Calculated properties

Compound & Space group & Functional & Remark & Magnetic moment [Bohr magnetons per atom] \\
\hline
La$_3$Hf$_4$N$_3$ & P312, no. 149 & r²SCAN & the magnetic order is undecided & 0.02 \\
Sn$_3$N$_4$ & Cmmm, no. 65 & r²SCAN+rVV10 & - & 0.00 \\
Re$_4$Os$_5$B & P2/m, no. 10 & r²SCAN & - & 0.00 \\
Pb$_2$S & C2/m, no. 12 & r²SCAN+rVV10 & - & 0.00 \\
CoMnFeCrN$_4$ & I$\bar{4}$, no. 82 & r²SCAN & - & 0.25 \\
In$_2$NbO$_3$ & P$\bar{1}$, no. 2 & r²SCAN & - & 0.00 \\
Y$_2$Zn$_2$Se$_5$ & P4$_2$/nmc, no. 137 & r²SCAN+rVV10 & - & 0.00 \\
CrPoAt & P21/m & r²SCAN+rVV10 & - & 0.00 \\
FeCo$_3$Ni$_2$ & P$\bar{6}$2m, no. 189 & r²SCAN & - & 1.56 \\
Sc2GaN3 & P2/m & r²SCAN & - & 0.00 \\
ScHfPt$_6$ & Fm$\bar{3}$m, no. 225 & r²SCAN & - & 0.00 \\
Re$_3$Fe$_2$B & P6$_3$/mmc, no. 194 & r²SCAN & - & 0.00 \\